SCAN+rVV10 predicts that the (11-20) face of CrRbSe2 [R3m, #160] (7.6 Å film) has an E_vac − E_VBM of 3.64 eV.